## AgMnVO4 (space group Pnma)
r2SCAN+U results
enthalpy of formation: -1.9 eV/atom